Computed values

According to PBEsol, ordered Ge$_{0.5}$Si$_{0.5}$C [Pmm2] has an energy of formation of 0.62 eV/atom. According to SevenNet-0 (machine-learned potential), SbNbO$_4$ [Pnna] has an energy of formation of -2.10 eV/atom. At the SevenNet-0 (machine-learned potential) level, MgCdCu2O4 [P3m1] shows an energy of formation of -1.10 eV/atom. At the r2SCAN+rVV10 level, MnFeCo3Ni3 [P-4m2] (remark: doubtful: it includes the strain energy of another functional's geometry) shows an energy of formation of -0.08 eV/atom. At the PBEsol level, ordered Mg$_{0.5}$Hg$_{0.5}$S$_{0.25}$Te$_{0.75}$ [Pmm2] shows an energy of formation of -0.53 eV/atom. At the r2SCAN level, ordered SrHf$_{0.5}$Zr$_{0.5}$O$_3$ [C2/m] shows an energy of formation of -3.69 eV/atom. At the PBE level, Ti$_2$Mo$_2$CN [I$\bar{4}$m2] (remark: doubtful: it includes the strain energy of another functional's geometry) shows an energy of formation of -0.60 eV/atom. At the PBEsol level, cubic ZrO$_2$ shows an energy of formation of -3.50 eV/atom. Experiment gives ZrO2 (α, monoclinic, P21/c) a formation enthalpy of -263.04 kcal/mol, or -3.8022 eV/atom (single crystal, 298.15 K). At the SevenNet-0 (machine-learned potential) level, Lu$_3$InS$_4$ [Pm$\bar{3}$m] shows an energy of formation of -1.46 eV/atom. According to PBE, willemite-II Si$_3$N$_4$ [I$\bar{4}$3d] (remark: doubtful: it includes the strain energy of another functional's geometry) has an energy of formation of -0.89 eV/atom. In the lab, Si3N4 (β, P63) shows a formation enthalpy of -852 kJ/mol. At the PBE level, Ru2Co3Ni3 [P-4m2] (remark: doubtful: it includes the strain energy of another functional's geometry) shows an energy of formation of 0.18 eV/atom. At the PW91 level, TiTaO$_4$ [I$\bar{4}$m2] (remark: doubtful: it includes the strain energy of another functional's geometry) shows an energy of formation of -2.96 eV/atom. At the PET-OMAD-S (machine-learned potential) level, ordered In$_{0.75}$Al$_{0.25}$P$_{0.5}$As$_{0.5}$ [C2] shows an energy of formation of -0.27 eV/atom. According to r2SCAN+rVV10, double perovskite ScBa$_2$TaO$_6$ (100% unlike-species pairs, P4/mmm ordering) (remark: doubtful: it includes the strain energy of another functional's geometry) has an energy of formation of -3.61 eV/atom. According to LDA, InWAs3 [R-3c] (remark: doubtful: it includes the strain energy of another functional's geometry) has an energy of formation of 0.20 eV/atom. At the rev-vdW-DF2 level, Al2B3N4P [Cm] shows an energy of formation of -0.79 eV/atom. At the MACE-MPA-0 (machine-learned potential) level, WVSb$_2$ [P$\bar{6}$m2] (remark: doubtful: it relaxed to a cell whose proportions differ from the given one's by over 8%) shows an energy of formation of 0.39 eV/atom. According to r2SCAN, LiInSe2 [P3m1] has an energy of formation of -0.97 eV/atom. At the PBE level, Ta$_2$NbVO$_{10}$ [Pm] (remark: doubtful: it includes the strain energy of another functional's geometry) shows an energy of formation of -2.61 eV/atom. At the SevenNet-l3i5 (machine-learned potential) level, CsRbO [F$\bar{4}$3m] shows an energy of formation of -0.89 eV/atom. At the PBE level, CoMgF4 [Cmmm] shows an energy of formation of -2.60 eV/atom. According to AM05, Fe3N4 [Fd-3m] (remark: doubtful: it includes the strain energy of another functional's geometry) has an energy of formation of 0.09 eV/atom. At the PBE level, ordered Ta$_{1.5}$Nb$_{0.5}$O$_5$ [Pm] shows an energy of formation of -2.81 eV/atom. At the PBEsol level, In$_2$GaP$_3$ [I$\bar{4}$m2] shows an energy of formation of -0.25 eV/atom. At the r2SCAN+rVV10 level, W4SeTe7 [Pm] (remark: doubtful: it includes the strain energy of another functional's geometry) shows an energy of formation of -0.13 eV/atom. According to PBEsol, AgPbN [P63mc] has an energy of formation of 0.61 eV/atom. According to PBEsol, cubic LaAlO$_3$ [Pm$\bar{3}$m] has an energy of formation of -3.38 eV/atom. In experiments on LaAlO3 (perovskite, R-3c), the formation enthalpy is -1801.6 kJ/mol (298 K). At the PBE level, TaPtSe$_2$Te$_2$ [P2/m] (remark: doubtful: it includes the strain energy of another functional's geometry) shows an energy of formation of -0.30 eV/atom. According to RPBE, ordered Hf$_{0.5}$Zr$_{0.5}$N [P4/mmm] has an energy of formation of -1.54 eV/atom. At the vdW-DF-C09 level, Ga2TeSe [R3m] shows an energy of formation of -0.43 eV/atom. At the SevenNet-l3i5+D3(BJ) (machine-learned potential) level, AgBiSCl2 [Cmcm] shows an energy of formation of -0.73 eV/atom. At the PBEsol+D3 level, ordered Sn$_{0.25}$Ge$_{0.25}$Si$_{0.5}$O$_2$ [P321] (100% unlike-species pairs, P321 ordering) (remark: doubtful: it includes the strain energy of another functional's geometry) shows an energy of formation of -1.96 eV/atom.